Computed values

## O dangling bond (backed by one Si) with added F near the interface of SiO2 on Si0.75Ge0.25(001) strained to Si, 5.4 Å from interface 1 on the amorphous SiO$_{2}$ side
HISS results
remark: one site in one model; shallow levels aren't counted; a lower structure may be missing; the passivant doesn't stay bonded at the defect; the defect moves or rebonds away from this site
stable charge across the gap of Si0.75Ge0.25: -1 e